Simulation summary

GGA-PBE run on SnScSe2I (I-4m2, #119) finished: unit-cell edge length a = 4.488 Å, cell parameter along the c axis = 16.91 Å, density ρ = 4.373 g/cc, mean nearest-neighbour (NN) spacing = 2.778 Å, minimum interatomic distance = 2.601 Å
PET-MAD-S 1.6 (machine-learned potential) run on Mg6AuPt (P-6m2, #187) finished: average volume per atom = 18.3 Å3/atom
GGA-PBE run on NbNO (I41md, #109), (110) facet, film thickness 7.0 Å finished: electron affinity χ = 4.48 eV
GGA-PBEsol run on Zr3HfCN3 (Pmmm, #47), neutral vacancy on the hafnium sublattice (V_Hf), 32-site supercell finished: DOS near EF (about ±0.4 eV) = 0.232 states/eV per atom
DFT-LDA run on Zr2Se3S (Cm, #8), 2D form, 2-layer slab finished: calculated smallest direct gap = 0.301 eV
GGA-PBEsol run on Ga2InPAs2 (P3m1, #156), (11-20) facet, film thickness 8.1 Å finished: γ_surf = 0.58 J/m²
Stillinger-Weber (force field) run on Cd4TeSe2S (P-42m, #111) finished: average volume per atom = 28.4 Å3/atom
HSE03 run on Hf2Se3S, sheet finished: electron affinity χ = 4.95 eV
GGA-PBEsol run on In2SbGa6Al3P12 (C2, #5) finished: average volume per atom = 21.6 Å3/atom
DFT-LDA run on Al2GaIn2As5 (R3m, #160), (11-20) facet, film thickness 4.2 Å finished: valence band maximum below the vacuum level = 5.45 eV
r²SCAN+rVV10 run on PtSnS4 (P2/m, #10), 2D form, 3-layer slab finished: electron affinity χ = 5.00 eV
HSE06@PBE run on Al2GaAs3 (Imm2, #44), (010) facet, film thickness 6.1 Å finished: valence band maximum below the vacuum level = 5.58 eV
GLLB-SC run on PtSnS2Se2 (P2/m, #10) finished: harmonic mean of the directional hole effective masses = 0.325 mₑ
DFT-LDA run on HgCdS2 (P-4m2, #115), zinc replacing cadmium (Zn_Cd), sublattice concentration 1/8 finished: substitutional energy = -0.37 eV
HSE06@PBE run on zinc-blende CdS (F-43m) finished: calculated smallest direct gap = 2.037 eV; vs experimental value: band gap = 2.42 eV (sphalerite, 298 K)
GGA-PBE run on CaCu5-type Cu5La finished: calculated energy gap = 0.00 eV; vs experimental value: band gap = 0 eV (Haucke compound, a metal, no gap)